Calculated properties

r2SCAN on r2SCAN+rVV10 geometries gives intact adsorbed imidazole on clean (110) surface of molybdenum (θ = 0.89 nm⁻²) an adsorbate-modified work function of 3.82 eV.
r2SCAN on r2SCAN+rVV10 geometries predicts that intact adsorbed ZrCp(NMe2)3 on Ir(111), with a quarter layer of O in fcc hollows (2×2) (coverage 0.98 per nm²) has an adsorbate-modified work function of 4.15 eV.
r2SCAN on r2SCAN+rVV10 geometries predicts that intact adsorbed SiMe3(NHSiMe3) on clean (111) surface of rhodium (θ = 1.01 nm⁻²) (remark: at best metastable, as a reacted form is lower) has an adsorbate-modified work function of 4.30 eV.
r2SCAN on r2SCAN+rVV10 geometries gives reacted GeH4 (split into GeH2 (on Ru) and 2 × H (on Ru)) on bare RuAl(110) surface (θ = 1.00 nm⁻²) (remark: other products may be lower) an adsorbate-modified work function of 4.90 eV.
r2SCAN on r2SCAN+rVV10 geometries predicts that the adsorbed product of the step Me* → CH2* + H* (earlier: Me is adsorbed alone) on clean (0001) surface of ruthenium (θ = 0.99 nm⁻²) (remark: the product may have lower forms) has an adsorbate-modified work function of 4.82 eV.
r2SCAN on r2SCAN+rVV10 geometries predicts that intact adsorbed InMe3 on TiN(111), with a full layer of O in the places of the next N, and H on one O in three (coverage 1.08 per nm²) (remark: an idealized termination) has an adsorbate-modified work function of 4.10 eV.
r2SCAN on r2SCAN+rVV10 geometries gives reacted HCOOH (split into CHO2 (on Ta) and H (on N)) on bare cubic TaN(100), distorted (coverage 0.65 per nm²) (remark: the thin slab distorts; the surface is metastable, as it has a lower form; other products may be lower) an adsorbate-modified work function of 3.04 eV.